First-principles data

Compound	Space group	Functional	C$_{abs}$/V of a small sphere in water (400–700 nm) [μm²/μm³]	C$_{abs}$/V of a small sphere in water (700–1350 nm) [μm²/μm³]
In$_2$MgCa$_2$	P4/mbm, #127	r2SCAN meta-GGA	30	5.6
AlPtMgLi	F$\bar{4}$3m, #216	r2SCAN meta-GGA	46	1.6
Ga$_2$Ca$_3$	C2/c, #15	r2SCAN meta-GGA	30	5.5
Cu$_2$Mg$_4$Ca$_3$	C2/m, #12	r2SCAN meta-GGA	31	3.2
Mg$_2$CaSi$_2$	I4/mmm, #139	r2SCAN meta-GGA	12	3.8
Pt$_5$MnSc$_4$	P4/mmm, #123	r2SCAN meta-GGA	30	5.5
InCaGe	C2/m, #12	r2SCAN meta-GGA	10	3.3
ScAuTe$_2$	Amm2, #38	r²SCAN+rVV10	15	6.9
AcOsSi2	P21/m	r2SCAN meta-GGA	13	6.0
AuCu$_2$Pd$_5$	I4/mmm, #139	r2SCAN meta-GGA	19	3.9
CoNi	I41/amd	r2SCAN meta-GGA	12	3.8
ZnAg$_2$	I4/mmm, #139	r2SCAN meta-GGA	27	0.63